Calculated properties

free pair of neutral arsenic atoms, lowest-energy state found, classical scattering from the repulsive branch, as a function of c.m. collision energy | scalar-relativistic CCSD(T) (remark: not checked against measurements) | momentum-transfer cross section (at 100 eV) 3.91 Å² | momentum-transfer cross section (at 300 eV) 2.44 Å²
hydroxylated monoclinic HfO2(-111), with 2.3 terminal OH and 2.3 bridging OH per nm², O atom (bonded to C, and to Hf of the surface) of intact adsorbed EtCOOH, coverage 0.76 per nm² | HSE06 ΔSCF on r2SCAN+rVV10 geometries (remark: not checked against measurements; at best metastable, as a reacted form is lower) | core-level O 1s binding-energy shift (relative to O bonded to C in gaseous EtCOOH) -0.63 eV
surface-bound COOH on silicon-terminated Mo3Si(110) | rev-vdW-DF2 | net Bader charge on the adsorbate -0.75 e | work function change on adsorption (one adsorbate per 1.35 nm²) 0.08 eV | highest harmonic wavenumber of the adsorbate 3553 cm-1
*CHC(C)OH → *CHC(C)O + *H over Rh(211) | RPBE//rev-vdW-DF2 (remark: not checked against measurements) | reaction energy (each species adsorbed separately) 0.09 eV